Calculated properties

Q: What does r2SCAN ΔSCF on r2SCAN+rVV10 geometries give for a Ni atom (in C3NiO3; bonded to 3 C, and to 3 W of the surface) of the adsorbed product of the step Ni(CO)4 → Ni(CO)3* + CO* on bare W(110) (coverage 0.88 per nm²) (remark: its lab check passed, but had no case like this; its calibration, in a metal, may not carry over; the product may have lower forms; less sure for a transition metal in a compound)?
A: The core-level Ni 2p3/2 binding energy (from the Fermi level, calibrated to one measured line) is 853.47 eV.

Q: What does r²SCAN give for an O atom (bonded to 4 Zn; 3.67 Å from the defect) at interstitial H (charge -1; as H on metal; nearest metals Zn at 1.6 Å, Zn at 1.8 Å, Zn at 3.1 Å, Zn at 3.2 Å and Ga at 3.3 Å) in amorphous GaZnO_x (Ga/Zn = 1/5) (remark: such values missed their lab check; a learned potential made the glass; usually not the lowest form at this charge)?
A: The quadrupole coupling C_Q of ¹⁷O is 2.04 MHz and the field-gradient asymmetry η is 0.52.

Q: What does r2SCAN with a full core hole give for an O atom (neighbours Ga at 1.85 Å (which has 4 O), Zn at 1.92 Å (5 O), In at 2.04 Å (5 O); 3.28 Å from the defect) at an O vacancy (charge 0; the missing O was bonded to 1 In, 1 Ga and 2 Zn; nearest metals Ga at 1.6 Å, In at 1.6 Å, Zn at 2.7 Å, Zn at 2.9 Å and Ga at 3.1 Å) in amorphous InGaZnO_x (In/Ga/Zn molar ratio 1/1/2) (1 eV broadening, energies calibrated against the measured ZnO peak) (remark: not checked against measurements; a learned potential made the glass)?
A: The peak cross-section of the O K-edge absorption (1st of 4 peaks) is 0.76 Mb, the peak cross-section of the O K-edge absorption (2nd of 4 peaks) is 0.90 Mb, the peak cross-section of the O K-edge absorption (3rd of 4 peaks) is 0.60 Mb and the peak cross-section of the O K-edge absorption (4th of 4 peaks) is 0.42 Mb.

Q: What does HSE06 give for Zn_Hf near the a-HfO2/a-InGaZnO4 interface (z = 0.5 Å into a-HfO2 (z = 0 at interface 2), bonding neighbors: 8 O) (remark: one site in one model; a metastable level; includes a wider rearrangement of the stack; involves a charge at which the stack's own anions bond to each other; not converged with the cell's size; this method missed its lab check; includes rebonding)?
A: The vertical level above valence band of amorphous InGaZnO4 (charge +1 to 0) is 3.07 eV, the relaxation energy after the vertical transition (charge +1 to 0) is 1.78 eV, the vertical level above valence band of amorphous InGaZnO4 (charge 0 to +1) is 0.33 eV, the relaxation energy after the vertical transition (charge 0 to +1) is 0.96 eV and the mass-weighted displacement ΔQ between the charge states (+1/0) is 28.1 amu^½ Å.

Q: What does r²SCAN give for HfB2 [P6/mmm] (AlB2-type structure, in tension along [2-1-10], other stresses relaxed) (remark: past the first instability in r2SCAN)?
A: The distance between the B-B neighbours that the load stretches most (at 12.5% tensile strain) is 2.001 Å, the distance between the B-B neighbours that the load stretches most (at 15% tensile strain) is 2.037 Å, the distance between the B-B neighbours that the load stretches most (at 17.5% tensile strain) is 2.073 Å, the distance between the B-B neighbours that the load stretches most (at 20% tensile strain) is 2.110 Å, the distance between the B-B neighbours that the load stretches most (at 22.5% tensile strain) is 2.148 Å and the distance between the B-B neighbours that the load stretches most (at 25% tensile strain) is 2.182 Å.

Task: estimate the rev-vdW-DF2 result for the band of the rock of CH3 bonded to Si (mixed with the rock of CH3 bonded to Mo and Si; the lower in wavenumber of 2 such; one mode per cell) at the reacting site before the step F* + SiMe3* → SiMe3F (earlier: SiMe3F dissociates at its bond to F) on bare Mo(110) (1.1 nm² cell) (remark: not checked against measurements).
Answer: infrared intensity (per cell, field normal to the surface) 0.5 km/mol

Task: estimate the HISS result for Zn on Hf's site near the interface of amorphous HfO2 on amorphous InGa3Zn2O8 (2.5 Å into the amorphous HfO2 from interface 2, at a site bonded to 6 O) (remark: one site in one model; a metastable level in HSE06; includes a wider rearrangement of the stack; involves a charge at which the stack's own anions bond to each other; not converged with the cell's size; the same calculation in HSE06 missed its lab check).
Answer: transition level above valence band of amorphous InGa3Zn2O8 (+1/0) 1.32 eV and transition level above valence band of amorphous InGa3Zn2O8 (0/-1) 2.85 eV

Q: What does GGA-PBEsol give for the band of the O-H stretch of weakly hydrogen-bonded OH bonded to three La (the lower in wavenumber of 2 such; one mode per cell) at the reacting site before the step O-HfCl3* + H2O → O-HfCl2(OH)* + HCl (earlier: HfCl4 binds at O-H and loses Cl as HCl) on hexagonal La2O3(0001) hydroxylated to 10.0 OH groups per nm² (1.2 nm² per periodic cell) (remark: such values missed their lab check in r2SCAN+rVV10; one of several forms of this termination)?
A: The harmonic wavenumber is 3484 cm-1.

Q: What does r²SCAN give for As on Ga's site next to Te on As's site in zinc-blende GaAs [F-43m] (in its lowest form at each charge)?
A: The lowest principal value of the elastic dipole (positive if it expands the crystal) (charge 0) is 8.6 eV, the middle principal value of the elastic dipole (positive if it expands the crystal) (charge 0) is 8.6 eV and the highest principal value of the elastic dipole (positive if it expands the crystal) (charge 0) is 9.2 eV.

Task: estimate the BEEF-vdW on rev-vdW-DF2 geometries result for an ordered monolayer of the amine C8H19N (R-NH2 → RNH2*, R = octyl) on clean θ-TaN(0001) slab terminated in Ta (1-molecule cell, 4.48 molecules/nm²) (remark: this kind of calculation missed its lab check; such changes were mostly too negative).
Answer: change in work function on coating -2.80 eV

Task: estimate the r2SCAN+rVV10 result for single Ca atom on freestanding pristine monolayer MoSe2 in the 1H phase (at the site where it adsorbs) (remark: this method missed its lab check).
Answer: distance from the sheet's mid-plane 3.70 Å

Q: What does RPBE give for H diffusion in bulk hcp Ti (remark: the same calculation in r2SCAN missed its lab check)?
A: The energy of the substitutional H above the most stable state of H there is 1.81 eV and the energy of the interstitial H above the most stable state of H there is 0.00 eV.

Task: estimate the rev-vdW-DF2//r2SCAN+rVV10 result for the etch step (*Si)3SiCl + HF(g) → (*Si)2SiClF + *SiH (HF breaking the Si-Si back bond) on Si(111) surface with each topmost Si atom bonded to one H atom (A_cell = 1.15 nm²) (remark: not checked against measurements; other bonds change too).
Answer: reaction energy (from the separated reactants to the product) -0.18 eV

Task: estimate the r2SCAN ΔSCF result for a Zn atom (neighbours O at 1.90, 1.97, 1.99 and 2.09 Å; nearest metal Ga at 2.93 Å; 3.14 Å from the defect) at interstitial H (charge +1; as a hydroxyl; nearest metals Zn at 2.4 Å, Ga at 2.6 Å, Zn at 2.6 Å, Zn at 2.7 Å and In at 2.8 Å) in amorphous InGaZnO_x (In/Ga/Zn molar ratio 5/1/6) (remark: not checked against measurements; a learned potential made the glass; without the cell's charged background, about 0.2 eV higher per unit of positive charge).
Answer: core-level Zn 2p binding-energy shift (relative to its element's mean in the defect-free film) 0.43 eV

Q: What does ωB97M-V/SMD//B3LYP-D4 give for the Si(GeH3)2(OH)-GeH3 + OH⁻ + N(CH3)4⁺ reaction (aqueous, Si-Ge cleavage, SiGe cluster model) (reactants plus 3 explicit H2O, preformed etchant complex conc. 1 M, associative mechanism) (remark: this method missed its lab check)?
A: The Gibbs energy of the reactant complex relative to the separated reactants (25 °C) is -22.1 kJ/mol, the Gibbs energy of the first transition state relative to the separated reactants (Si-O forms, 25 °C) is 33.9 kJ/mol, the Gibbs energy of the first intermediate relative to the separated reactants (adduct, 25 °C) is -0.2 kJ/mol, the Gibbs energy of the second intermediate relative to the separated reactants (with the bond broken and a new group on the center, 25 °C) is -31.4 kJ/mol, the Gibbs energy of the third transition state relative to the separated reactants (H transfer, 25 °C) is -14.5 kJ/mol and the Gibbs energy of the product complex relative to the separated reactants (25 °C) is -91.8 kJ/mol.

Q: What does ωB97M-V//ωB97X-D3(BJ) give for the gas-phase protolysis MoCp2Cl2 + CH3OH → Mo(CH3O)CpCl2 + CpH (remark: this method missed its lab check on activation energies; spin-contaminated)?
A: The activation enthalpy at 298 K (from separated reactants, singlet path) is 127.6 kJ/mol.

Task: estimate the DD-r2SCAN result for a pair made of a substitutional Mg impurity at the Si site and a substitutional F impurity at the O site (Mg_Si–F_O) in quartz (SiO2) [P3_221, no. 154] (net magnetization 1 μB (q = 0), 0 μB (q = -1)) (remark: such values missed their lab check).
Answer: relaxation energy (charge 0, from the geometry of charge -1) 1.55 eV, Huang Rhys factor (charge 0, from the geometry of charge -1) 35, effective phonon energy (charge 0, along the 0/-1 configuration coordinate) 38 meV, relaxation energy (charge -1, from the geometry of charge 0) 1.69 eV, Huang Rhys factor (charge -1, from the geometry of charge 0) 32 and effective phonon energy (charge -1, along the 0/-1 configuration coordinate) 47 meV

Q: What does r²SCAN give for a pair made of the N vacancy and a substitutional P impurity at the N site (V_N–P_N) in GaN (μ_tot(q = +1) = 0 μB, μ_tot(q = 0) = 1 μB, q = +1 in a metastable atomic configuration) (remark: such values missed their lab check)?
A: The emission width at 0 K (hole capture at charge 0) is 0.38 eV.

Q: What does ωB97M-V/C-PCM//B3LYP-D4 give for the aqueous oxidation of the Si-Si bond of SiH(NH2)2-SiH3 (a cluster model of silicon-rich nitride) by HO2⁻ (3 further explicit waters, etchant at 1 mol/L, multistep oxidation) (remark: this method missed its lab check; probably overstates the barrier, as another protonated group would leave first)?
A: The Gibbs energy barrier at 25 °C (largest rise from the reactants or any minimum reached first, even off the path) is 28.8 kJ/mol and the log10 of the Eyring rate per bond in s⁻¹ (25 °C, 1 mol/L of etchant) is 7.7.

Task: estimate the DD-PBE0 on HSE06 geometries result for a pair made of a substitutional Ga impurity at the Sn site and a substitutional Ga impurity at the Sn site (Ga_Sn–Ga_Sn) in rutile SnO2 [P4_2/mnm, no. 136] (charge -1, spin 1/2, about Cs symmetry, nucleus: O with 2 Ga at 2.17 Å and 1 Sn at 2.18 Å, with the most spin).
Answer: isotropic ¹⁷O hyperfine coupling a -51.4 MHz, axial ¹⁷O hyperfine coupling b (A∥ = a + 2b) -134 MHz, quadrupole coupling eQVzz/h of ¹⁷O -13.8 MHz and net spin on the atom (in its Voronoi cell) 0.926 electrons

Task: estimate the PBE0-D3(BJ)//ωB97X-D3(BJ) result for the gas-phase oxidative addition Ir(C2H4)(acac) + CH4 → IrH(C2H4)(acac)(CH3) (acac: acetylacetonate) (remark: the same calculation in ωB97M-V missed its lab check on activation energies).
Answer: transition-state enthalpy at 298 K (relative to the separated reactants, singlet path, step 2 of 2) -81.3 kJ/mol

Q: What does r²SCAN give for an H atom (neighbours In at 1.81 Å (which has 5 O), Zn at 2.19 Å (4 O); nearest O at 2.47 and 2.59 Å) at interstitial H (charge -1; as H on metal; nearest metals In at 1.8 Å, Zn at 2.2 Å, Zn at 2.5 Å, In at 2.7 Å and In at 3.0 Å) in amorphous In-Zn oxide (In:Zn = 2:1) (remark: such values missed their lab check, which had only other elements; a learned potential made the glass; usually not the lowest form at this charge; includes a lasting rearrangement of the glass)?
A: The quadrupole coupling C_Q of ²H is 0.048 MHz and the field-gradient asymmetry η is 0.03.

Task: estimate the HISS result for the Sc vacancy (V_Sc) in bixbyite Sc2O3 (Sc site, CN = 6 (O), d_avg = 2.12 Å, M = 0 μB (q = -1), 1 μB (q = -2), metastable at q = -2) (remark: one charge is never the lowest (negative U); a lower electronic state was found; one vibration describes it poorly; such values missed their lab check).
Answer: Huang Rhys factor (charge -1, from the geometry of charge -2) 30, effective phonon energy (charge -1, along the -1/-2 configuration coordinate) 119 meV, Huang Rhys factor (charge -2, from the geometry of charge -1) 91 and effective phonon energy (charge -2, along the -1/-2 configuration coordinate) 47 meV

Q: What does RPBE//rev-vdW-DF2 give for *CH3N → *CH3 + *N on NiAl(100) (Al-terminated) (remark: not checked against measurements)?
A: The reaction energy (each species adsorbed separately) is -0.83 eV.